Crystal  Symmetry  Case  Method  Remark  Substitution energy E_sub [eV]
W3NbS6Se2  Imm2  Bi_Se, 1-in-4 replacement  r²SCAN+D3(BJ)-ATM+SOC  doubtful: it includes the strain energy of another functional's geometry  2.24